Simulation summary

* SiGeAsP, two-dimensional structure: RPBE valence band maximum below the vacuum level 5.49 eV
* tetragonal Re3Ir (I4/mmm, tetragonal), neutral vacant rhenium site (Va_Re) (site 2 of 2), 32 atoms/cell: r²SCAN average outward movement of the atoms coordinating the defect site -0.033 angstrom, maximum host-atom displacement Δr_max 0.062 angstrom
* trigonal InGaAlAs3 (P3m1, trigonal), neutral vacant arsenic site (Va_As) (next to 3 Al and 1 In), 24-atom simulation cell, with respect to the elemental phases: PET-OMat-S (machine-learned potential) energy of formation 3.12 eV
* monoclinic Sn3Ge4Si3 (Cm, monoclinic): GFN1-xTB (tight binding) volume per atom 26.0 Å³ per atom